Relaxed structures from a DFT study of the ligand transfer F* + TiCl4 → Cl* + TiFCl3, which hands Cl to a top Hf atom (originally bonded to 5 F and 1 O) on amorphous HfO2 with 6.7 F per nm²

They can include metastable forms and reference structures, such as a clean host or a free molecule. Learned potentials proposed many of the starting structures, and made any amorphous part.

A slab (Cl4F8H6Hf28O55Ti), relaxed in r2SCAN+rVV10 with the first 49 atoms held:
102
Lattice="11.0452 0 0 -0.3012 10.8186 0 0 0 32.5" pbc="T T F"
H 3.936 6.808 6
O 4.147 7.473 6.655
H 0.503 1.544 7.021
H 2.618 3.776 7.005
O 1.034 0.885 7.479
O 1.971 3.436 7.627
H 6.892 8.544 7.691
O 1.544 9.102 7.869
O 9.528 8.735 8.066
Hf 3.057 7.979 8.209
H 4.377 10.627 8.22
O 2.018 6.307 8.3
O 4.565 9.685 8.312
O 6.901 8.257 8.61
Hf -0.088 9.996 8.559
O 10.165 4.413 8.75
Hf 2.333 1.742 8.914
O 4.261 1.958 8.916
Hf 1.026 4.792 8.981
H 6.879 6.044 8.958
O 9.872 0.572 9.287
O 6.962 5.309 9.578
O 7.571 2.533 9.751
Hf 8.725 8.243 9.782
O 1.72 0.124 9.932
Hf 5.617 9.168 10.042
O 1.548 3.061 10.13
Hf 8.717 4.309 10.109
O 3.958 7.954 10.117
Hf 5.618 2.347 10.356
O 9.403 6.454 10.389
O 10.53 9.066 10.431
O 5.564 0.263 10.567
Hf 8.797 1.012 10.78
O 7.66 9.826 10.836
O 0.983 5.385 10.872
O 5.046 4.194 10.951
O 6.887 7.56 10.973
O 9.74 2.813 11.216
Hf 6.206 5.764 11.69
O 1.466 8.172 11.661
Hf 0.733 10.249 11.7
Hf -0.152 6.857 11.828
Hf 0.517 3.438 11.92
O 7.726 4.499 11.956
O 4.279 2.079 12.061
O 6.846 1.814 12.203
Hf 3.387 7.977 12.179
O 5.192 9.052 12.168
O 9.956 0.175 12.253
O 0.98 1.495 12.34
O 4.178 6.138 12.348
Hf 5.151 0.307 12.642
O 2.779 10.212 12.578
O 10.331 5.06 12.661
Hf 4.059 3.966 12.82
O 9.41 8.109 12.824
Hf 7.39 8.708 12.757
O 2.076 4.081 13.17
O 6.793 6.859 13.412
O 6.71 10.474 13.508
Hf 7.431 3.177 13.583
O 5.797 4.357 13.62
O 0.419 9.897 13.716
Hf 10.736 1.045 13.978
O 0.409 6.864 14.005
O -0.025 3.141 14.209
O 3.018 8.132 14.221
O 8.823 1.743 14.29
O 4.489 0.104 14.566
O 8.314 4.777 14.614
O 3.809 2.728 14.707
Hf 10.287 5.123 14.672
Hf 10.138 8.584 14.78
Hf 2.229 10.139 14.753
O 7.866 8.69 14.901
O 1.556 1.176 14.988
O 6.504 1.944 15.043
Hf 1.9 3.234 15.056
Hf 7.847 0.183 15.179
Hf 7.422 6.537 15.243
O 3.395 5.313 15.33
Hf 1.995 6.923 15.423
O 9.552 10.504 15.357
O 9.425 6.813 15.626
O 1.02 8.712 15.837
Hf 4.813 1.55 15.947
O 0.952 5.045 15.888
F 5.617 7.149 16.077
F 6.487 5.009 16.396
F 6.454 0.127 16.704
F 3.361 0.221 16.682
Hf 4.535 5.485 16.967
F 3.25 7.207 17.04
F 1.656 2.909 17.086
F 4.689 3.319 17.133
Cl 9.768 3.827 17.157
Ti 0.837 4.553 17.911
F 2.743 4.909 17.988
Cl 0.37 6.684 18.325
Cl 5.342 6.074 19.131
Cl 0.636 3.637 19.883
